Simulation summary

PBEsol on HSE06 geometries gives O on C's site next to Ti on Si's site in 4H-SiC [P63mc] (4H polytype, charge +1, spin 1/2, on the hexagonal site of C and the quasi-cubic site of Si, about Cs symmetry, nucleus: C with 3 Si at 1.85 to 1.86 Å and 1 Ti at 2.14 Å, 2.14 Å from the atom with the most spin) an isotropic ¹³C hyperfine coupling constant of -13.4 MHz, a dipolar part of the ¹³C hyperfine interaction, (A∥ − A_iso)/2 of -0.85 MHz and an atomic spin population (Voronoi partitioning) of 0.017 electrons.
r2SCAN on HSE06 geometries gives Ag on C's site in C [Fd-3m] (charge -2, spin 1/2, about Cs symmetry, nucleus: C with 4 C at 1.54 to 1.57 Å, 4.64 Å from the atom with the most spin) (remark: in a test radical the isotropic part was over 25% off the all-electron value) an isotropic ¹³C hyperfine coupling constant of 12.8 MHz and a dipolar part of the ¹³C hyperfine interaction, (A∥ − A_iso)/2 of 0.87 MHz.